Simulation summary

GGA-PBEsol gives SnTi2O6 (space group C222, #21) (remark: doubtful) a directional harmonic mean hole mass ⟨1/mh*⟩⁻¹ of 2.594 m0. GFN1-xTB (tight binding) predicts that zirconium disulphide (ZrS2) (space group Pca2_1, #29) (-0.75% uniaxial deformation along [100]) has a directional harmonic mean hole mass ⟨1/mh*⟩⁻¹ of 0.782 m0, an E_strain of 0.346 meV atom⁻¹ and a uniaxial stress (+ tensile, − compressive) of -0.715 GPa. r²SCAN predicts that Pb2HfTiO6 (space group P4mm, #99) (-0.75% (100) biaxial strain) has a directional harmonic mean hole mass ⟨1/mh*⟩⁻¹ of 0.551 m0, an E_strain of 1.108 meV atom⁻¹ and a mean biaxial stress (tension positive) of -1.774 GPa. GGA-PBEsol predicts that MgGe2TeO6 (space group Fm-3m, #225) (remark: doubtful) has a directional harmonic mean hole mass ⟨1/mh*⟩⁻¹ of 1.268 m0.